Calculated properties

orthorhombic Ti2Nb2CoRu3 in Fmmm by WC (remark: doubtful: it includes the strain energy of another functional's geometry) → energy relative to the composition-weighted average of TiNbRu2 and TiNbCo2 in their P4/mmm forms -0.657 meV per atom